Calculated properties

At the SevenNet-l3i5 (machine-learned potential) level, C1 Ga1 Hf2 (space group R-3m) (+1.5% uniaxial strain along [11-20]) shows a strain energy of 1.713 meV/atom and a σ (uniaxial, tension positive) of 2.223 GPa.